Simulation summary

We ran B2GP-PLYP-D3(BJ)//ωB97X-D3(BJ) on the reaction C2F3(g) + e⁻ → CF2(g) + CF⁻(g) (parent molecule: trifluorovinyl radical) (remark: not checked against measurements) and found that its thermodynamic threshold (T = 0 K) is 2.36 eV.
When the gas-phase dissociative electron attachment e⁻ + SiEt2 → SiEt⁻ + C2H5 is calculated with PBE0-D3(BJ)//ωB97X-D3(BJ) (remark: not checked against measurements), the thermodynamic threshold (T = 0 K) is 1.89 eV.